PBEsol gives the band of the N-H stretch of NH bonded to two Si (one mode per cell) at the reacting site after the step N-H* + HfBr4 → N-HfBr3* + HBr on β-Si3N4(0001) surface terminated with 6.0 NH2 and 6.0 NH per nm² (supercell cross-section 1.5 nm²) (remark: not checked against measurements; the product may have lower forms; rough, from few k-points) an infrared intensity per cell, sum of the two in-plane polarizations of 16 km/mol.